Computed values

Q: What does HSE06 on r2SCAN geometries give for an O atom (bonded to 2 In and 1 Ga at 1.83 to 2.13 Å) in amorphous InGaZnO4 of low density (5.53 g/cm³) (defect-free, quenched sample 2) (remark: such values missed their lab check; a learned potential made the glass)?
A: The quadrupole coupling C_Q of ¹⁷O is 4.62 MHz.